Q: What does PBE give for a (101̄0) slab of aluminum nitride AlN (slab thickness = 5.4 Å)?
A: The E_surf is 1.97 J/m².

Task: estimate the PBE result for a (100) slab of cobalt zirconium silicide Co₂ZrSi₂ [I4/mmm] (slab thickness = 7.4 Å) (remark: doubtful: it includes the strain energy of another functional's geometry).
Answer: E_surf 2.58 J/m²

Task: estimate the PBEsol result for a (100) slab of Ru-Cu-Al compound Ru₂CuAl [Pmn2₁] (slab thickness = 8.6 Å).
Answer: E_surf 1.88 J/m²

Task: estimate the PBE result for a (001) slab of aluminum tantalum oxide AlTaO₄ [C2/m] (slab thickness = 18.6 Å).
Answer: E_surf 0.72 J/m²